DFT results

crystal & space group & case & theory & remark & result \\
\hline
Al$_2$BN$_3$ & Cmc2$_1$, orthorhombic & (100) surface, 13.4 Å thick film & PBE0@PBE & - & electron affinity 1.43 eV \\
RbAu & Pm$\bar{3}$m, cubic & (110) surface, 8.9 Å thick film & RPBE & doubtful: it includes the strain energy of another functional's geometry & surface energy 0.09 J/m2 \\
CoPtAl$_2$ & Pmc2$_1$, orthorhombic & - & GGA-PBEsol & - & volume 13.5 Å³/atom \\
Bi2RuFeO6 & R3 & - & GGA-PBE & not the ground state & lattice constant a 5.663 Å; lattice constant c 13.86 Å \\